Task: estimate the r2SCAN result for rhombohedral Zr-Ta-Re compound Zr2TaRe3 (No. 166).
Answer: volume 18.0 Å³/atom